DFT results

crystal; space group; theory; volume per atom [Å³ per atom]
Sn5W8O22; P63/m; r²SCAN+U; 14